| formula | symmetry | case | functional | E$_{form}$ [eV per atom] |
|---|---|---|---|---|
| tetragonal Ce$_2$CoIn$_8$ | P4/mmm, No. 123 | - | r2SCAN meta-GGA | -0.4 |
| tetragonal VPt$_8$ | I4/mmm, No. 139 | - | GGA-PBE | -0.3 |
| tetragonal KMn$_2$SbTe | I4mm, No. 107 | - | r2SCAN meta-GGA | -0.7 |
| trigonal Rh$_3$TiTe$_6$ | P-31c, No. 163 | - | GGA-PBEsol | -0.5 |
| hexagonal La$_3$Al | P6$_3$/mmc, No. 194 | - | r2SCAN meta-GGA | -0.2 |
| Mn2BiSb | P-6m2 | - | r2SCAN meta-GGA | -0.1 |
| tetragonal URhPtGaSi | P4/nmm, No. 129 | - | r2SCAN meta-GGA | -0.8 |
| rhombohedral CrV(BO$_3$)$_2$ | R-3, No. 148 | - | GGA-PBE | -2.2 |
| monoclinic Cu$_2$Mn$_3$O$_8$ | C2/m, No. 12 | - | r²SCAN+rVV10 | -1.7 |
| Cs5Nb2S4Cl9 | Immm | - | r²SCAN+rVV10 | -1.8 |
| V2MoO8 | P1 | no spin | r²SCAN+rVV10 | -2.3 |
| cubic Sc$_2$IrPt$_3$Ga$_2$ | Pn-3m, No. 224 | - | GGA-PBE | -0.9 |